Calculated properties

formula, symmetry, functional, remark, net spin moment [μB/atom]
TaMoCN, Pmm2, r2SCAN+rVV10, -, 0.00
orthorhombic VFe2B2, Pmma, r2SCAN, the magnetic order is undecided, 1.00
cubic AgHTe, P2_13, r2SCAN, -, 0.00
cubic TiTaNb2, Fm-3m, PBE, -, 0.00
GdScTiB6, P6mm, r2SCAN, -, 0.82
hexagonal RbBr, P6_3/mmc, r2SCAN+rVV10, -, 0.00
spinel Ho2CdS4, -, r2SCAN+rVV10, 4f moments left out, 0.00
cubic Ba4Cu3MnO12, Im-3m, r2SCAN, -, 0.00
cubic Cs2SiF6, Fm-3m, PBE, -, 0.00
rhombohedral AgNiAsO4, R-3, r2SCAN+U, -, 0.00
orthorhombic PdCl2, Pnnm, PBE, -, 0.00
tetragonal ZrS4, P4/nbm, HSEsol, -, 0.00
rhombohedral CsMnBrCl3, R3, r2SCAN+U+rVV10, -, 0.67
monoclinic Zr2CuP, P2_1/m, r2SCAN, -, 0.00
orthorhombic Ni5Ga3, Pmm2, r2SCAN, -, 0.00
orthorhombic Na2MnP2, Ibam, r2SCAN, -, 0.00